First-principles data

Pd5Te (010) surface (C2/m), 4.0 Å thick film
functional: HSEsol
remark: doubtful
N(E) within ~0.2 eV of EF: 0.496 states/eV per atom

Pt4Co (10-11) surface (R-3m), 4.7 Å thick film
functional: DFT-PBEsol
N(E) within ~0.2 eV of EF: 1.238 states/eV per atom
spin polarisation in the vicinity of the Fermi level: -18.88 %
max. atomic spin moment ms: 2.022 μB

PtNi (001) surface (I4_1/amd), 7.6 Å thick film
functional: DFT (LDA)
N(E) within ~0.2 eV of EF: 1.766 states/eV per atom
spin polarisation in the vicinity of the Fermi level: -31.74 %
max. atomic spin moment ms: 0.715 μB
E_MAE (easy axis > 0): -1.351 meV atom⁻¹
E_MCA/A of the film (> 0 for easy axis): -12.97 mJ/m²
orbital moment of the most magnetic element: 0.019 μB

Ti6Bi2P (P-62m), (10-10) surface, 18.8 Å film
functional: r²SCAN+D3(BJ)
N(E) within ~0.2 eV of EF: 0.828 states/eV per atom

AlMo (110) surface (Fd-3m), 6.5 Å thick film
functional: DFT-PBEsol
N(E) within ~0.2 eV of EF: 0.753 states/eV per atom

In5ZnPd6 (010) surface (C2/m), 13.7 Å thick film
functional: BEEF-vdW
remark: doubtful: the k-mesh, or the interpolation on it, may be too coarse
N(E) within ~0.2 eV of EF: 0.405 states/eV per atom

V5Sb4 (110) surface (I4/m), 20.7 Å thick film
functional: r²SCAN+D3(BJ)+SOC
N(E) within ~0.2 eV of EF: 0.672 states/eV per atom

Al5Cu (110) surface (Pmmm), 11.2 Å thick film
functional: rev-vdW-DF2
remark: doubtful
N(E) within ~0.2 eV of EF: 0.418 states/eV per atom